First-principles data

With GGA-PBEsol, we obtain for the band of the O-H stretch of hydrogen-bonded OH bonded to Si (the lower in wavenumber of 2 such; one mode per cell) at the reacting site before the step O-H* + SiMe3(NMe2) → O-SiMe2(NMe2)* + CH4 on amorphous SiO2 slab bearing 4.1 OH per square nanometer of surface (cell area 1.5 nm²) (remark: not checked against measurements; one small patch, and a learned potential made the glass) an infrared intensity (per cell, field normal to the surface) of 0.1 km/mol.
Calculations on the band of the scissor of NH2 bonded to Si (3 modes per cell) at the reacting site before the step N-H* + SiMe3(NMe2) → N-SiMe3* + HNMe2 on dimerized Si(100)-(2×1) slab with one Si–NH2 and one Si–H bond per dimer (all Si–NH2 on the same side of the row) (cell area 1.2 nm²) with GGA-PBEsol (remark: not checked against measurements) yield an infrared intensity (per cell, field normal to the surface) of 30 km/mol.